Computed values

Q: What does rev-vdW-DF2 give for a single chromium atom on the ruthenium (0001) surface covered by a full monolayer of hydrogen at fcc hollow sites (remark: the same calculation in r2SCAN+rVV10 missed its lab check on metal adatoms)?
A: The adsorption energy relative to the free atom (negative = bound) is -2.450 eV.

Q: What does rev-vdW-DF2 give for the reaction Rh(EtCp)(chd)* + O* → Rh(chd)* + cyclo[C(CH2CH3)(O)CHCHCHCH]* on Rh(211) precovered with 7.9 O per nm² (1.78 nm² cell, chd: 1,3-cyclohexadiene) (remark: the surface itself rearranges; the layer rearranges into a higher form than its reference, and a lower one may exist; DFT didn't follow the whole path)?
A: The stretched Rh-C bond length in the TS geometry (bond breaking) is 2.28 Å, the d<sub>TS</sub>(C-O), forming bond is 3.00 Å, the absolute value of the transition-state imaginary frequency, frozen slab is 80 cm^-1, the q<sub>ads</sub>(TS), net Bader charge is -0.24 e and the E<sub>ZPE</sub>(TS) − E<sub>ZPE</sub>(IS) is -0.01 eV.

Q: What does rev-vdW-DF2 give for the band of the O-H stretch of hydrogen-bonded OH bonded to Si (the higher in wavenumber of 2 such; one mode per cell) at the reacting site after the step O-HfCl3* + HCOOH → O-HfCl2(O2CH)* + HCl (earlier: HfCl4 binds at O-H and loses Cl as HCl) on α-cristobalite SiO<sub>2</sub>(101) with a single-silanol density of 4.9 nm⁻² (1.6 nm² per periodic cell) (remark: not checked against measurements; the product may have lower forms)?
A: The IR intensity per cell from the dynamic dipole normal to the surface is 160 km/mol.

Q: What does r2SCAN with a full core hole give for an O atom (neighbours Ga at 1.89 Å (which has 4 O), Zn at 2.06 Å (6 O), Ga at 2.12 Å (5 O), In at 2.14 Å (5 O)) in amorphous multicomponent oxide with In, Ga and Zn cations in a mole ratio of 3:1:2 (defect-free, melt-quenched sample 6, broadened by 1 eV, energy scale aligned to the experimental peak of ZnO) (remark: such values missed their lab check; a learned potential made the glass)?
A: The oxygen K-edge photoabsorption onset (defined by σ reaching 0.25 Mb) is 532.28 eV, the centroid energy of the O K-edge absorption spectrum between 528 and 548 eV is 538.75 eV, the O K-edge XAS peak position (1st of 3 peaks) is 535.3 eV, the O K-edge XAS peak position (peak 2 of 3) is 537.7 eV and the O K-edge photoabsorption peak location (no. 3 of 3) is 546.0 eV.

Task: estimate the r2SCAN+rVV10 result for a slab model of the monoclinic ZrO<sub>2</sub> (-111) surface (P21/c, free-standing, 6 cation layers) (2×1 lateral cell (89 Å²), no adsorbates, 2 substitutional Y at Zr sites and 1 V_O, dopants in the subsurface cation layer) (remark: not checked against measurements; includes a move of the O vacancy to the surface).
Answer: average effective coordination number (ECN) of yttrium atoms 6.75, mean distance from Y to its bonded neighbours 2.274 Å, average atoms-in-molecules (AIM) charge on yttrium 2.24 e, smallest yttrium–yttrium spacing 3.87 Å, minimum distance r<sub>min</sub> from Y to the O vacancy site 4.83 Å and bond-vector change averaged over bonds far from the dopants 0.04 Å

Task: estimate the r2SCAN meta-GGA result for Sn on Ge's site next to interstitial H in diamond-cubic Ge (space group Fd-3m) (at the measured lattice, charge -1, C3v symmetry, local vibrational mode: the highest of 2, mainly a stretch of Ge-H) (remark: the cell may be too small).
Answer: proportion of the vibrational mode's kinetic energy localised on the hydrogen of the defect 0.99 and angle between ⟨111⟩ and the displacement of the defect H atom 0 deg

Q: What does HISS give for the magnesium–boron complex (Mg<sub>Si</sub>–B<sub>Si</sub>) in 4H-SiC (Si(k) and Si(k) sites, total magnetization 1 μ_B (q = -2) and 0 μ_B (q = -3), metastable structure at q = -3) (remark: the pair isn't bound at some charges; such values missed their lab check)?
A: The Franck–Condon energy E<sub>FC</sub> in final charge state -2, from the ground-state geometry of initial charge state -3 is 0.48 eV, the mean number of phonons emitted (Huang–Rhys factor) on relaxing in charge state -2 from the charge -3 geometry is 6.2, the effective mode energy in charge state -2, one-dimensional -2/-3 configuration coordinate is 72 meV, the Franck–Condon energy E<sub>FC</sub> in final charge state -3, from the ground-state geometry of initial charge state -2 is 0.50 eV, the mean number of phonons emitted (Huang–Rhys factor) on relaxing in charge state -3 from the charge -2 geometry is 6.2 and the effective mode energy in charge state -3, one-dimensional -2/-3 configuration coordinate is 77 meV.

Q: What does r2SCAN on HSE06 geometries give for the nitrogen–silver complex (N<sub>O</sub>–Ag<sub>Zn</sub>) in wurtzite ZnO (charge +2, spin 1, about Cs symmetry, nucleus: O with 1 N at 1.26 Å and 2 Zn at 2.11 Å, 1.26 Å from the atom with the most spin)?
A: The quadrupolar coupling constant χ of oxygen-17 is -7.92 MHz and the net spin within the atom's Voronoi cell is 0.450 electrons.

Task: estimate the RPBE//rev-vdW-DF2 result for cleavage of Si<sub>3</sub>H<sub>8</sub>* into SiH<sub>3</sub>SiH<sub>2</sub>SiH<sub>2</sub>* + H* on a TaSi<sub>2</sub>(10-12) slab terminated by Si and pre-covered by 3.9 N(CH<sub>3</sub>)<sub>2</sub> per nm² (slab cell with a surface area of 1.53 nm²) (remark: the surface itself rearranges; the layer rearranges into a higher form than its reference, and a lower one may exist; any barrier to entering the layer is left out).
Answer: apparent activation energy relative to the gas-phase reactant 2.33 eV

Task: estimate the r2SCAN on HSE06 geometries result for the zirconium–fluorine complex (Zr<sub>La</sub>–F<sub>O</sub>) in A-La<sub>2</sub>O<sub>3</sub> (charge -1, spin 1/2, on the O site with 6 La at a mean 2.73 Å, about C1 symmetry, nucleus: La with 6 O at 2.35 to 2.93 Å and 1 F at 2.77 Å, with the most spin) (remark: the cell is far too small for this state).
Answer: net spin within the atom's Voronoi cell 0.117 electrons

Q: What does PBE0-D4//rev-vdW-DF2 give for gaseous Ga2(C3H7S)6 in the saturated vapor over solid Ga2(C3H7S)6 (C3H7S has SMILES CC(C)[S-]) (molecular crystal in P-1, 1 formula unit in the primitive cell, hypothetical structure modelled on the Al analogue, disorder replaced by one ordered configuration) (remark: the same calculation in rev-vdW-DF2 missed its lab check on differences between like compounds; melting and decomposition are ignored; this method overstates metal-organics' vapor pressures, on average over tenfold)?
A: The mole fraction in the saturated vapor at a total pressure of 1 Torr is 0.97.

Task: estimate the DFT-LDA result for o-ZrO<sub>2</sub> (Pca21) with 12.5 cation % Al filled layer by layer into adjacent cation planes stacked along [001] and compensating vacancies at 3.12% of the O positions (no applied stress or strain, modeled with a Zr<sub>28</sub>Al<sub>4</sub>O<sub>62</sub> cell).
Answer: orientationally averaged static dielectric constant, clamped cell 26.4, long-axis (a) static dielectric constant, strain-clamped 20.6, static dielectric constant along b at fixed strain 27.8 and clamped static relative permittivity along the polar axis c 30.8

Q: What does RPBE//r2SCAN+rVV10 give for the reaction O-H* + WF6 → O-WF5* + HF (first ligand exchange) on hydroxylated rutile SnO<sub>2</sub>(110) with 4.7 terminal OH and 4.7 bridging OH per nm² (in-plane supercell area 1.29 nm²) (remark: r2SCAN+rVV10 missed its lab check on barriers; sensitive to the slab's thickness)?
A: The transition-state energy relative to an intermediate is 0.41 eV, the apparent barrier referenced to separated reactants is 1.03 eV, the E<sub>rev</sub>‡, largest minimum-to-saddle rise is 0.78 eV and the overall activation energy, largest rise from any state to a later one, with desorption included is 1.03 eV.

Q: What does rev-vdW-DF2//r2SCAN+rVV10 give for the etch step (*Si)(*SiH)2Si• + CH3Cl(g) → (*Si)(*SiH)2SiCl + CH3(g) (the dangling bond taking Cl from CH3Cl) on (110) surface of silicon with every outermost atom terminated by a single hydrogen atom (A<sub>cell</sub> = 1.25 nm²) (remark: r2SCAN+rVV10 missed its lab check on barriers; semilocal DFT tends to lower or remove radicals' barriers)?
A: The activation barrier relative to the adsorbed reactants is 0.21 eV, the ΔE‡ measured from the separated reactants is 0.00 eV, the energy barrier for the back reaction from the adsorbed product complex is 0.49 eV and the overall activation energy (maximum energy rise from any state to any later state, desorption included) is 0.21 eV.

Task: estimate the HSE06 + transition-state theory with a kT/h prefactor result for an O vacancy near the interface of SiO2 on Si0.5Ge0.5(001) strained to Si (5.7 Å into the amorphous SiO2 from interface 1, total charge 0, reaction: Si-Si + HF → Si-F + H-Si) (remark: one path at one site in one model; the reactants have a lower arrangement; not checked against measurements).
Answer: log10 of the ZPE-corrected forward rate constant in s⁻¹ at 125 °C -1.7 and log10 of the ZPE-corrected forward rate constant in s⁻¹ at 400 °C 4.5

Task: estimate the HSE06 on r2SCAN geometries result for an O atom (bonded to 4 In; to 3 In without the defect; 3.14 Å from the defect) at interstitial H (charge +1; as a hydroxyl; nearest metals Ga at 2.7 Å, In at 2.7 Å, In at 2.8 Å, In at 2.9 Å and In at 3.0 Å) in amorphous multicomponent oxide with In, Ga and Zn cations in a mole ratio of 4:1:1 (remark: such values missed their lab check; a learned potential made the glass; includes a lasting rearrangement of the glass).
Answer: ¹⁷O C_Q 2.58 MHz